Simulation summary

When C₂H₂* → 2 CH* on Ru(0001) is calculated with rev-vdW-DF2, the C-C distance in the transition state (breaking bond) is 2.09 Å, the magnitude of the transition state's imaginary frequency (rigid slab) is 249 cm-1, the net Bader charge on the adsorbate in the transition state is -0.79 e and the zero-point correction to the forward barrier is -0.05 eV.
We ran rev-vdW-DF2 on the CCCHO* fragmentation step giving HCO* + C2* on an Mo(110) slab and found that its C-C distance in the transition state (breaking bond) is 2.04 Å, its magnitude of the transition state's imaginary frequency (rigid slab) is 291 cm-1, its net Bader charge on the adsorbate in the transition state is -2.24 e and its zero-point correction to the forward barrier is -0.10 eV.
When the CCHCHCCHCO* fragmentation step giving CHCCHCHC* + CO* on an Ir(111) slab is calculated with rev-vdW-DF2, the C-C distance in the transition state (breaking bond) is 1.90 Å, the magnitude of the transition state's imaginary frequency (rigid slab) is 476 cm-1, the net Bader charge on the adsorbate in the transition state is -0.57 e and the zero-point correction to the forward barrier is -0.04 eV.
When the OC(O)C(O)CC(O)O* fragmentation step giving CC(O)C(O)O* + CO₂* on an Cu(111) slab is calculated with rev-vdW-DF2, the C-C distance in the transition state (breaking bond) is 2.07 Å, the magnitude of the transition state's imaginary frequency (rigid slab) is 312 cm-1, the net Bader charge on the adsorbate in the transition state is -1.79 e and the zero-point correction to the forward barrier is -0.05 eV.
When c-C5(ads) → CCCCC(ads) on Rh(211) (ring-C5: a ring of bare carbon atoms) is calculated with rev-vdW-DF2, the C-C distance in the transition state (breaking bond) is 1.86 Å, the magnitude of the transition state's imaginary frequency (rigid slab) is 603 cm-1, the net Bader charge on the adsorbate in the transition state is -1.02 e and the zero-point correction to the forward barrier is -0.08 eV.